monoclinic Ca$_2$Fe$_4$GdNaO$_{24}$Ti$_8$ (Pm, #6) was studied in r²SCAN+U (remark: the magnetic order is undecided), where its largest local moment equals 6.85 μ_B, its saturation magnetisation μ_0M_s equals 0.19 T and its energy advantage of parallel spin alignment over the best alternative arrangement equals -4 meV per magnetic atom.